First-principles data

amorphous SiO2 with 4.1 OH/nm², reaction [C2H3O2]* + MoOCl4 → Cl* + [C2H3O2]MoOCl3 at a full inhibitor layer of acetic acid (bound by AcOH + OH* → C2H3O2* + H2O; 3.4 per nm²), 1.45 nm² supercell / r²SCAN+rVV10 (remark: an unconfirmed saddle; one patch of a glass that a learned potential made; the slab has a lower form) / r‡(Mo–O) for the reacting atoms 2.30 Å / r‡(Cl–Si) for the reacting atoms 2.25 Å / r‡(Mo–Cl) for the reacting atoms 2.64 Å / r‡(O–Si) for the reacting atoms 2.09 Å
pristine Ge(100) in the p(2×2) asymmetric-dimer structure, band of the Hf-Cl stretch of Cl bonded to Hf (2 modes per cell) at the reacting site after the step HfCl4 → HfCl3* + Cl*, cell area 1.3 nm² / DFT-PBEsol (remark: the product may have lower forms) / average length of the stretching bonds 2.292 Å
amorphous In-Ga-Zn oxide (In:Ga:Zn = 4:1:1), In atom (bonded to 5 O at 2.04 to 2.22 Å), defect-free, quenched sample 3 / r²SCAN with semicore states (remark: such values missed their lab check, which had only other elements; a learned potential made the glass) / quadrupole coupling constant C_Q of ¹¹⁵In -339 MHz
isolated Te⁰–La⁰ atom pair, lowest state found, referenced to the free atoms / scalar-relativistic r²SCAN (remark: not checked against measurements) / energy relative to the separated atoms at R = 0.35 Å 10420.2 eV / energy relative to the separated atoms at R = 0.4 Å 7233.5 eV / energy relative to the separated atoms at R = 0.45 Å 5170.4 eV / energy relative to the separated atoms at R = 0.5 Å 3771.2 eV / energy relative to the separated atoms at R = 0.6 Å 2062.2 eV / energy relative to the separated atoms at R = 0.7 Å 1241.5 eV
p-OSG (SiCOH) with 2 CH3 per 3 Si (cell composition Si27C18O45H54), reaction Si-CH3 + HF → Si-F + CH4 of one molecule with one Si-CH3 bond, a single 1.84 Å bond, picked for its low product energy, between the attacked Si (bound to 3 O, 1 C) and the leaving C (bound to 3 H, 1 Si, angles to the bond 109°, 111°, 113°) / r²SCAN+rVV10 (remark: the glass is a bond-switching model) / calculated zone-center band gap of the bare supercell before adding the molecule 6.24 eV / calculated Γ-point band gap of the supercell in the pre-reaction complex 6.23 eV / calculated E_LUMO − E_HOMO at Γ for the TS cell 6.20 eV / calculated zone-center band gap of the reacted supercell 6.28 eV
amorphous 5:1:3 indium-gallium-zinc oxide, Zn atom (bonded to 5 O; to 4 O without the defect; 2.98 Å from the defect) at an O vacancy holding one H (charge +1; as H on metal; the missing O was bonded to 3 In and 1 Zn; nearest metals Zn at 1.6 Å, In at 2.1 Å, In at 2.6 Å, Zn at 3.0 Å and In at 3.0 Å) / LAK on r²SCAN geometries (remark: such values missed their lab check; a learned potential made the glass) / zinc-67 quadrupolar coupling C_Q 16.9 MHz
amorphous 3:1:2 indium-gallium-zinc oxide, O atom (neighbours Zn at 1.94 Å (which has 4 O), In at 2.16 Å (7 O), In at 2.20 Å (6 O), In at 2.20 Å (7 O); 3.12 Å from the defect) at an O vacancy holding one H (charge +1; as H on metal; the missing O was bonded to 2 In, 1 Ga and 1 Zn; nearest metals Zn at 1.8 Å, In at 2.0 Å, In at 2.1 Å, Ga at 2.8 Å and Ga at 3.5 Å) / r²SCAN ΔSCF (remark: not checked against measurements; a learned potential made the glass; without the cell's charged background, about 0.2 eV higher per unit of positive charge) / XPS chemical shift ΔEb of the O 1s level relative to its mean in the defect-free film -0.41 eV
polar orthorhombic ZrO2 (space group Pca2_1) with 6.25% of the cations replaced by Lu and 6.25% by Nb, 0 GPa, Zr28Lu2Nb2O64 quasirandom supercell, single configuration / DFT-r2SCAN (remark: not checked against measurements) / ε∞ (mean) 5.08
zinc-blende InP in F-43m, No. 216, B_In defect, neutral charge state / DFT-HSE06 / interatomic separation r(B-P) for the 4 P atoms closest to B 2.10 Å / stretching force constant between boron and each of its 4 nearest phosphorus atoms 3.6 eV/Å²
3C-SiC in F-43m, Rh on Si's site, charge +1, no free-carrier scattering, 1e20 defects/cm³ / HSE06 (partly with r²SCAN force constants) + T-matrix and Boltzmann transport (remark: the same calculation in r2SCAN missed its lab check on dopants that give free carriers; the defect's scattering is probably a little low; from a small supercell, whose images affect the defect strongly) / average rate of phonon scattering by defects at 2 THz from bond-stiffness changes alone 0.037 ns⁻¹ / average rate of phonon scattering by defects at 3 THz from bond-stiffness changes alone 0.21 ns⁻¹ / average rate of phonon scattering by defects at 4 THz from bond-stiffness changes alone 0.77 ns⁻¹ / average rate of phonon scattering by defects at 6 THz from bond-stiffness changes alone 7.8 ns⁻¹ / average rate of phonon scattering by defects at 8 THz from bond-stiffness changes alone 110 ns⁻¹ / average rate of phonon scattering by defects at 12 THz from bond-stiffness changes alone 49 ns⁻¹
aqueous cleavage of the Si-O bond of Si(CH3)3-OSi(OH)3 (a cluster model of a silylated oxide or low-k film) by F⁻, explicit solvation by 3 further H2O, 1 mol dm⁻³ etchant, by an associative mechanism / r²SCAN-D4/SMD//B3LYP-D4 (remark: this method missed its lab check) / Gibbs energy change ΔG for forming the prereaction complex from the separated reactants at 25 °C 7.2 kJ/mol / G(TS1) − G(separated reactants) for Si–F formation at 25 °C 87.9 kJ/mol / free energy of the adduct intermediate relative to the isolated reactants at 25 °C 75.9 kJ/mol / ΔG‡(TS2) with respect to the separated reactants for Si–O bond scission at 25 °C 79.3 kJ/mol / ΔGPC relative to isolated reactants (T = 25 °C) 45.6 kJ/mol
α-Al2O3 in R-3c, No. 167, Cr_Al defect, q = 0, S = 3/2, approximately C3 symmetry / PBEsol on HSE06 geometries / N↑ − N↓ summed over all Al atoms 0.04 electrons / N↑ − N↓ summed over all Cr atoms 2.74 electrons / N↑ − N↓ summed over all O atoms 0.22 electrons
amorphous In-Ga oxide (In:Ga = 1:2), In atom (bonded to 6 O; 3.97 Å from the defect) at an O vacancy holding one H (charge +1; as H on metal; the missing O was bonded to 1 In and 3 Ga; nearest metals Ga at 2.1 Å, Ga at 2.1 Å, In at 2.2 Å, Ga at 2.4 Å and Ga at 3.2 Å) / HSE06 on r²SCAN geometries (remark: such values missed their lab check, which had only other elements; a learned potential made the glass) / quadrupole coupling constant C_Q of ¹¹⁵In 206 MHz
Al3Ta(103) surface in I4/mmm, No. 139, outer planes as cut: Ta/Al/Al/Al at depths of 0.0/0.6/1.1/1.7 Å, axes: 3.8 × 3.8 × 8.6 Å / r²SCAN+rVV10//rev-vdW-DF2 (remark: not checked against measurements) / work function φ 3.8 eV; vs expt.: Al3Ta (phase not stated): work function = 3 eV (1500 K, approximate)
rutile GeO2, Va_Ge defect, charge 0, spin 1, about Cs symmetry, nucleus: O with 3 Ge at 1.83 to 1.90 Å, 4.49 Å from the atom with the most spin, mean of 2 alike / r²SCAN on HSE06 geometries (remark: a lower, rearranged state exists; the state is in doubt; the ground state is unsure; in a test radical the isotropic part was over 25% off the all-electron value) / ¹⁷O hyperfine coupling (Axx + Ayy + Azz)/3 -3.64 MHz / anisotropic part b of the ¹⁷O hyperfine interaction (A∥ = a_iso + 2b) -1.04 MHz
aqueous species MoO2Cl(OH)2²⁻, trigonal bipyramidal, doublet / ωB97M-V/SMD//B3LYP-D4 with no outer waters / Mo charge in Knizia's intrinsic atomic orbital scheme 1.65 e / IAO atomic charge of the chlorine ligand -0.73 e / average net charge per oxo ligand from IAO population analysis -0.88 e / mean partial charge per coordinated hydroxide in the intrinsic atomic orbital basis -0.58 e / maximum hydrogen IAO charge 0.374 e / Nα − Nβ on Mo 0.86
Ru_Mo in a-Mo2C, unweighted average over sites / PBEsol on r²SCAN geometries (remark: not checked against measurements; a learned potential made the glass; some hops differ from the host atom's; sites were chosen for an easy hop of the host's atom) / attractive interaction energy with a neighbouring Mo vacancy (negative if repulsive) 0.13 eV / vacancy-mechanism activation energy referenced to Mo self-diffusion, ΔEm − Eb with Eb positive for attraction -0.06 eV
gaseous Mo(allyl)2, name: bis(allyl)molybdenum / ωB97M-V//ωB97X-D3(BJ) (remark: a ground state's spin is unsure) / weight of Mo-centered 4d orbitals in the vertical-ionization hole orbital 64 % / weight of C-centered 2p orbitals in the vertical-ionization hole orbital 27 % / weight of H-centered 1s orbitals in the vertical-ionization hole orbital 5 % / rms radius of the orbital vacated by ionization without geometry relaxation 1.8 Å
HfO2:Lu,Nb (6.25 and 6.25 cat%, respectively) in the monoclinic P21/c phase, 0 GPa, Hf28Lu2Nb2O64 quasirandom supercell, single configuration / DFT-PBEsol (remark: not checked against measurements) / shortest lattice parameter of the pseudocubic cell 5.100 Å / second-longest pseudocubic lattice parameter 5.179 Å / maximum pseudocubic lattice parameter 5.274 Å
uncovered amorphous InGaZnO4 surface, etch step *In + *OH + HF(g) → *In-F + H2O(g) (HF turning OH into H2O, with its F going to In; once the site has reacted with 1 HF), 1.16 nm² surface cell / r²SCAN+rVV10 (remark: not checked against measurements; one patch of a glass that a learned potential made) / E_ads of the reactant prior to reaction (more negative = stronger binding) -0.50 eV / net reaction energy including product desorption, relative to the separated reactants -0.04 eV / reaction energy to the adsorbed products, referenced to the separated reactants, excluding desorption -0.41 eV / energy change on desorption of the gaseous product 0.37 eV
GaAs in F-43m, No. 216, P_As at the (111) extrinsic stacking fault, q = 0, with respect to the same defect in the bulk / PBEsol on rescaled r²SCAN geometries (VASP) (remark: not checked against measurements) / site energy at 1.2 Å from the fault center toward the cation face (cubic stacking) -0.001 eV / site energy E_site in hexagonal (ABA) stacking at a distance of 2.0 Å from the central plane of the fault in the anion-face direction 0.006 eV
fluorinated wurtzite ZnO(10-10), with 11.9 F per nm², surface O atom (bonded to 2 Zn, and to Mo of the adsorbate; 1.7 Å below the adsorbate-free surface's top heavy atom) beside reacted MoO2Cl2 (split into ClMoO2 (on F, O and Zn) and Cl (on Zn)), 0.75 nm⁻² coverage / r²SCAN ΔSCF on r²SCAN+rVV10 geometries (remark: its lab check passed, but had no case like this; the surface is metastable, as it has a lower form; other products may be lower) / oxygen 1s ionisation energy referred to the adsorbate-free surface's vacuum level after calibration against a single measured line 538.00 eV / O 1s core-level shift with respect to the substrate line 0.82 eV / initial-state O 1s chemical shift referenced to the substrate signal 0.75 eV / final-state relaxation term in BE(O 1s) − BE(substrate O 1s) 0.07 eV
the reaction IrF* + H* → Ir* + HF* on Si-terminated IrSi(011) (axes b < a < c) / r²SCAN+rVV10//rev-vdW-DF2 (remark: the same calculation in rev-vdW-DF2 missed its lab check; the saddle is only one stage's, and another may be higher; DFT didn't follow the whole path) / barrier height from the separately adsorbed reactants 0.79 eV
the reaction Ti(CH3CH(CH3)O)3(CH3C(CH3)O)* → Ti(CH3CH(CH3)O)3* + CH3C(CH3)O* on Al-terminated γ-TiAl(110) / optB88-vdW//rev-vdW-DF2 (remark: the same calculation in rev-vdW-DF2 missed its lab check; the barrier may be too low, as DFT didn't follow the whole path) / forward activation barrier from the adsorbed reactant 1.09 eV